DFT results

WAsI in #6 | r2SCAN+D3(BJ) | average nearest-neighbor distance around I (CN = 3): 2.770 Å